Compound & Space group & Case & Functional & Result \\
\hline
PdNb₂Se₆ & No. 12 & +1.5% biaxial strain in the (100) plane & r²SCAN+D3(BJ) & distance from niobium to the furthest atom in its first coordination sphere 2.639 Å; strain perpendicular to the (100) plane -1.302 % \\
TaNb₂VO₁₀ & No. 8 & at 2 GPa & r²SCAN & distance from niobium to the furthest atom in its first coordination sphere 2.199 Å; relative volume change -1.942 % \\
NbTa₅Mo₆ & No. 71 & at 6 GPa & r²SCAN & distance from niobium to the furthest atom in its first coordination sphere 2.760 Å; relative volume change -2.396 % \\
NbOBrI₂ & No. 12 & -1% biaxial strain in the (010) plane & r²SCAN+D3(BJ) & distance from niobium to the furthest atom in its first coordination sphere 1.930 Å; strain perpendicular to the (010) plane 0.053 % \\
NbGeO₄ & No. 65 & -1% biaxial strain in the (001) plane & r²SCAN & distance from niobium to the furthest atom in its first coordination sphere 2.053 Å; strain perpendicular to the (001) plane 0.825 % \\
Ta₁₀Nb₃ & No. 2 & at 12 GPa & r²SCAN & distance from niobium to the furthest atom in its first coordination sphere 2.815 Å; relative volume change -5.423 % \\
NbSn2Se6 & C2/m & at 1 GPa & r²SCAN+D3(BJ) & distance from niobium to the furthest atom in its first coordination sphere 2.618 Å; relative volume change -3.056 % \\
NbWGe₂Si₂ & No. 12 & at 10 GPa & r²SCAN & distance from niobium to the furthest atom in its first coordination sphere 2.685 Å; relative volume change -4.694 % \\
Nb2TiN3 & Immm & -1.5% biaxial strain in the (100) plane & r²SCAN & distance from niobium to the furthest atom in its first coordination sphere 2.226 Å; strain perpendicular to the (100) plane 1.264 % \\
NbRh₅ & No. 65 & -1.6% biaxial strain in the (010) plane & r²SCAN & distance from niobium to the furthest atom in its first coordination sphere 2.742 Å; strain perpendicular to the (010) plane 1.547 % \\
NbTa₃C₂ & No. 12 & +3% biaxial strain in the (001) plane & r²SCAN & distance from niobium to the furthest atom in its first coordination sphere 2.234 Å; strain perpendicular to the (001) plane -1.934 % \\
Ta₄Nb₇ & No. 2 & - & r²SCAN & distance from niobium to the furthest atom in its first coordination sphere 2.894 Å \\